Simulation summary

* aqueous [AlF3(OH)]⁻, tetrahedral, singlet: ωB97M-V/SMD//B3LYP-D4 with no outer waters Wiberg bond order from Al to F 0.53, Wiberg bond order from Al to hydroxide 0.63